DFT results

formula & space group & system & functional & remark & oxygen-17 hyperfine interaction tensor eigenvalue closest to zero [MHz] & intermediate-magnitude principal value of the ¹⁷O hyperfine tensor [MHz] & ¹⁷O principal hyperfine coupling constant (largest in magnitude) [MHz] & core contribution to the ¹⁷O Fermi contact term [MHz] \\
\hline
monoclinic ZrO2 & P21/c & S on O's site, charge -1, spin 1/2, on the O site with 3 Zr at a mean 2.09 Å, about C1 symmetry, nucleus: O with 4 Zr at 2.15 to 2.28 Å, 2.15 Å from the atom with the most spin & HSE06 & - & 6.22 & 8.95 & -10.0 & 2.50 \\
monoclinic hafnium oxide & - & Nb–H defect pair (Nb$_\text{Hf}$–H$_\text{i}$), charge -1, spin 1/2, about C1 symmetry, nucleus: O with 2 Hf at 2.01 to 2.09 Å, 1 Nb at 2.10 Å and 1 H at 2.13 Å, 2.1 Å from the atom with the most spin & HSE06 & - & -5.53 & 5.99 & 7.86 & 1.65 \\
θ-alumina & - & Mg–Mg defect pair (Mg$_\text{Al}$–Mg$_\text{Al}$), charge +1, spin 3/2, on the Al site with 4 O at a mean 1.77 Å and the Al site with 6 O at a mean 1.93 Å, about C1 symmetry, nucleus: O with 3 Al at 1.78 to 1.96 Å, 4.84 Å from the atom with the most spin & HSE06 & - & -1.30 & -1.38 & -42.0 & 11.3 \\
monoclinic gallium oxide & - & Zn–Li defect pair (Zn$_\text{Ga}$–Li$_\text{i}$), charge +1, spin 1/2, on the Ga site with 4 O at a mean 1.84 Å, about C1 symmetry, nucleus: O with 3 Ga at 1.88 to 2.03 Å, 2.31 Å from the atom with the most spin & HSE06 & - & -13.0 & -13.2 & -176 & 46.7 \\
low quartz (silica) & - & Ga–Li defect pair (Ga$_\text{Si}$–Li$_\text{i}$), charge +1, spin 1/2, about C1 symmetry, nucleus: O with 1 Si at 1.70 Å and 1 Ga at 1.93 Å, with the most spin & HSE06 & HSE06, which gave the structure, may spread the hole too far & 75.2 & 76.7 & -304 & 106 \\
magnesium oxide (MgO) & Fm$\bar{3}$m & F–Ti defect pair (F$_\text{O}$–Ti$_\text{Mg}$), charge +1, spin 1, about C4v symmetry, nucleus: O with 5 Mg at 2.05 to 2.11 Å and 1 Ti at 2.16 Å, 2.16 Å from the atom with the most spin & HSE06 & - & -0.71 & -0.71 & 5.03 & 1.79 \\